Calculated properties

Task: estimate the r2SCAN+rVV10 result for InGe₂As(010) surface in Pmm2.
Answer: γ_surf 0.7 J m⁻²